DFT results

KCr3O8 in P-1
functional: optB88-vdW
theoretical widest gap near the Fermi level: 0.683 eV
theoretical gap between filled and empty levels: 0.683 eV

intermetallic ErTl in Pm-3m, #221, point defect Pb_Tl, 1 in 16
functional: DFT (PBEsol)
remark: doubtful: the cells may be in different spin or electronic states, so their differences needn't come from the stated change
lattice constant a: 3.774 Å
mean distance from the doped site to its 8 nearest neighbours: 3.279 Å
change in volume per atom: 0.718 %

Sn2Si6C5Ge3 in Pm, #6
functional: mBEEF
density of states within about 0.4 eV of the Fermi level: 0.149 states/eV per atom

chalcopyrite AgAlSe2 in I-42d, Te substituting for Se, 1 in 16
functional: DFT (r2SCAN)
substitution energy: 0.73 eV

Mg2SeTe(110) in P4/mmm, #123, 8.6 Å film
functional: HSEsol
remark: doubtful: it includes the strain energy of another functional's geometry
surface energy: 0.31 J/m2

Mg7Sc7P2Se12 in P1, #1, middle pair
functional: DFT (r2SCAN)
shortest distance between the two P atoms: 4.012 Å

hafnium vanadium fluoride HfVF6 in Fm-3m, #225, point defect Cr_V, 1 in 4
functional: r2SCAN+rVV10
net spin moment of the cell: 13 μB
largest spin moment on one atom: 3.421 μB

Ta2CSi in P63/mmc, neutral C-on-Si antisite, 32-atom cell, from the pure elements
functional: DFT (r2SCAN)
defect formation energy: 1.95 eV

intermetallic Pd7Au in Fm-3m, #225, point defect Pt_Pd (next to 2 Au and 10 Pd), 1 in 28
functional: hybrid DFT (HSE06)
substitution energy: 0.03 eV

Sc3Pd2Ni in P4/mmm
functional: DFT-LDA
density of states within about 0.4 eV of the Fermi level: 0.729 states/eV per atom

CsLiTeCl6 in P312, #149, neutral point defect Cs_i, 27-atom cell, from the pure elements
functional: LAK
remark: doubtful: it includes the strain energy of another functional's geometry
defect formation energy: -1.67 eV

NaGeBiTe3(11-20) in P3m1, #156, 8.6 Å film
functional: HISS
ionization energy: 5.02 eV

USiO4 in I41/a
functional: DFT (PBEsol)
density: 8.144 g/cm³
mean distance to the nearest neighbour: 1.765 Å
lattice constant a: 4.943 Å
lattice constant c: 11.02 Å
mean distance from Si to its 4 nearest neighbours: 1.654 Å
experimental value: USiO4 (coffinite, I41/amd): density = 7.16 g/cm³

intermetallic Mg5Y3 in Cmmm, #65, neutral point defect Mg_i, 32-atom cell
functional: DFT (r2SCAN)
density of states within about 0.4 eV of the Fermi level: 0.718 states/eV per atom

SnPtS3Se in Cm, #8, 2D sheet, 3 layers
functional: r2SCAN-L
remark: doubtful
ionization energy: 6.33 eV

intermetallic ThZn4(100) in I4/mmm, #139, 4.2 Å film
functional: HSEsol
remark: doubtful
density of states within about 0.2 eV of the Fermi level: 0.593 states/eV per atom

intermetallic Ba3Mg2Zn in P4/mmm, #123
functional: DFT (r2SCAN)
density of states within about 0.2 eV of the Fermi level: 0.826 states/eV per atom

palladium silver oxide Pd4AgO8 in C2/m, #12
functional: DFT (PBEsol)
density of states within about 0.4 eV of the Fermi level: 0.500 states/eV per atom

MoTlOI4 in C2, #5, 2D sheet, 1 layer
functional: TASK
remark: not the ground state
theoretical band gap: 0.89 eV

lanthanum bismuth oxide La2BiO2 in I4/mmm, #139, point defect Na_La, 1 in 10
functional: r2SCAN+SOC
remark: doubtful: it includes the strain energy of another functional's geometry
substitution energy: 4.10 eV

Ta2AlC MAX phase in P63/mmc, #194, point defect Li_Ta, 1 in 16
functional: r2SCAN+rVV10
remark: doubtful
substitution energy: 1.61 eV

zirconium titanium antimonide ZrTi6Sb6 in P6/mmm, #191, (10-11) slab, 12.9 Å film
functional: hybrid DFT (HSE06)
density of states within about 0.2 eV of the Fermi level: 0.467 states/eV per atom

lithium tin lead chloride Li2SnPb3Cl10 in P1, #1
functional: DFT (PBEsol)
theoretical band gap: 2.79 eV

Ti3Nb2CN4 in I4mm, neutral C vacancy, 50-atom cell
functional: hybrid DFT (HSE06)
density of states within about 0.4 eV of the Fermi level: 0.326 states/eV per atom